Simulation summary

optB86b-vdW gives an I dopant on an At site (site 3 of 3) in TaAt4 in #12 (on 1 of 24 sublattice sites) (remark: doubtful: it includes the strain energy of another functional's geometry) a substitution energy of -0.53 eV.
mBEEF predicts that an In dopant on a Ge site (site 1 of 2) in GeSi3 in #115 (on 1 of 12 sublattice sites) (remark: doubtful: it includes the strain energy of another functional's geometry) has a substitution energy of 1.48 eV.
DFT-r2SCAN predicts that a Zn dopant on a Ge site in V6SnGe in #200 (on 1 of 4 sublattice sites) has a substitution energy of 1.81 eV.
DFT-HSE06 gives the (010) facet of Nb3Mo2Ru in #65 (film thickness 6.7 Å) a work function of 4.61 eV.
DFT (LDA) gives the (110) surface of Ru3GeSi2 in P4/mmm (8.3 Å film) (remark: doubtful: it includes the strain energy of another functional's geometry) a surface energy of 1.91 J/m².
mBEEF predicts that a neutral missing Ir atom in LaIr2O6 in #162 (supercell of 27 atoms) has a density of states within about 0.4 eV of the Fermi level of 0.552 states/eV per atom, a spin polarisation near the Fermi level of 10.05 %, a net spin moment of the cell of 5.723 μB and a largest spin moment on one atom of 1.081 μB.
OFR2 predicts that Ti substituting for Hf (12-fold site) in Hf3Ni7 in P-1 (16.7% Ti) has a density of states within about 0.4 eV of the Fermi level of 0.704 states/eV per atom.
DFT (LDA) predicts that the (11-20) facet of Hf4InC2As in #187 (film thickness 6.7 Å) has a work function of 3.87 eV.
DFT-HSE06 gives K2MgC2O6 in #166 a calculated widest gap near the Fermi level of 6.181 eV and a calculated gap between filled and empty levels of 6.181 eV.
DFT-r2SCAN predicts that a S dopant on a C site in Y3SnC in #166 (on 1 of 7 sublattice sites) has a substitution energy of -1.55 eV.
rev-vdW-DF2 gives a sheet of CoCl3 in R-3 (3 layers) a hole mass (harmonic mean over directions) of 2.798 m_e.
SevenNet-0 (machine-learned potential) gives Fe5Ge in P-3m1 a shear modulus (Hill average) of 40.99 GPa, a Young's modulus (Hill average) of 111.3 GPa, an elastic constant C11 of 213.5 GPa, an elastic constant C12 of 101.1 GPa, an elastic constant C13 of 80.40 GPa and an elastic constant C33 of 223.3 GPa.
DFT-r2SCAN predicts that a neutral Pt vacancy in Co2PtNi3 in C2/m (36-atom cell) has a density of states within about 0.4 eV of the Fermi level of 1.008 states/eV per atom, a spin polarisation near the Fermi level of -71.31 %, a net spin moment of the cell of 37.55 μB and a largest spin moment on one atom of 2.001 μB.
r2SCAN+rVV10 gives the (001) facet of ScIrO4 in #14 (film thickness 10.6 Å) a density of states within about 0.2 eV of the Fermi level of 0.567 states/eV per atom.
DFT-r2SCAN gives Ta2Mn3Ge in #166 a lattice constant a of 4.910 Å and a lattice constant c of 11.99 Å.
DFT-PBEsol predicts that the (001) surface of MgSi2O5 in Cmcm (19.2 Å film) has an ionization potential of 7.35 eV.
DFT-r2SCAN predicts that Pd4In3Al in P4/mmm has a lattice constant a of 3.141 Å and a lattice constant c of 13.49 Å.
DFT-HSE06 gives the (10-11) facet of Ti3In2 in #166 (film thickness 3.9 Å) a net moment of 0.81 μB per atom.
BLYP predicts that the (100) facet of Co3Ag2Cu2 in #107 (film thickness 6.6 Å) has a net moment of 0.71 μB per atom.
DFT-PBEsol predicts that the (0001) surface of Nb3W in R-3m (3.7 Å film) has a surface energy of 2.97 J/m².
DFT-r2SCAN predicts that a Ba dopant on a Sr site in SrCaBi6 in #123 (on 1 of 4 sublattice sites) has a lattice constant a of 5.009 Å, a lattice constant c of 10.12 Å, a mean distance from the doped site to its 12 nearest neighbours of 3.644 Å and a change in volume per atom of 0.761 %.
DFT-r2SCAN gives a Cd dopant on a Li site in LiCu3TiTe4 in #215 (on 1 of 4 sublattice sites) a net spin moment of the cell of 1 μB and a largest spin moment on one atom of 0.262 μB.
mBEEF gives Cr3Si-type Mo3Al a density of states within about 0.4 eV of the Fermi level of 0.440 states/eV per atom.
DFT-HSE06 predicts that the (101) facet of HfV2Ga4 in #139 (film thickness 16.0 Å) has a work function of 4.63 eV.
DFT-PBEsol gives the (100) surface of Ca2BiF in P4/nmm (11.6 Å film) an electron affinity of 2.39 eV.
DFT-r2SCAN gives a neutral missing Ge atom (site 2 of 6) in Ge5Si in #5 (supercell of 48 atoms) a calculated gap between filled and empty levels of 0.039 eV.
DFT-r2SCAN gives PdAuAgIn in #131 a lattice constant a of 4.149 Å and a lattice constant c of 8.100 Å.
DFT-r2SCAN gives a neutral missing Mn atom in MnCo2Ge in #123 (supercell of 32 atoms) a density of states within about 0.4 eV of the Fermi level of 0.646 states/eV per atom, a spin polarisation near the Fermi level of -2.46 %, a net spin moment of the cell of 37.89 μB and a largest spin moment on one atom of 3.343 μB.
SevenNet-l3i5 (machine-learned potential) predicts that the (100) facet of Ta4Mo3 in #12 (film thickness 5.1 Å) has a surface energy of 2.26 J/m².
DFT-r2SCAN predicts that RbKMg2Sb2 in #99 has a lattice constant a of 4.853 Å, a lattice constant c of 8.451 Å, a density of 3.477 g/cm³, a mean distance to the nearest neighbour of 3.176 Å and a mean distance from Sb to its 4 nearest neighbours of 2.926 Å.
DFT-HSE06 predicts that the (001) facet of Sr2Ag in #12 (film thickness 22.5 Å) has a density of states within about 0.2 eV of the Fermi level of 0.651 states/eV per atom.
DFT-r2SCAN gives Pd3InSn in #12 a volume of 17.2 Å³ per atom.